| Formula | Symmetry | System | Method | Volume [Å³ per atom] |
|---|---|---|---|---|
| NiSc2Mg2 | I4/mmm | -2% isotropic strain within the (001) plane | HSE06 | 20 |